Simulation summary

At the DFT (r2SCAN) level, Ti3IrGa2 (C2/c) shows a small-sphere absorption in water over the 400–700 nm range of 12 μm²/μm³ and a small-sphere absorption in water over the 700–1350 nm range of 4.1 μm²/μm³. At the r2SCAN+rVV10 level, CdErCsTe3 (Cmcm, orthorhombic) shows an effective mass of electrons of 0.51 mₑ. Experimentally, SrWO4 (I41/a) has a refractive index of 1.8618 (at 589 nm, in the basal plane) and a refractive index of 1.8719 (at 589 nm, along c). At the r2SCAN shifted to the HSE06 gap level, scheelite strontium tungsten oxide (I41/a, tetragonal) shows a refractive index for 589 nm light polarised normal to the c axis of 1.95 and a refractive index nc at 589 nm of 1.92. According to DFT (r2SCAN), Al2Ca5 (R-3m, rhombohedral) has a n(Al 3p) per atom summed over filled states of 3.9 and a centroid of the occupied Al 3p PDOS (EF = 0) of -0.82 eV.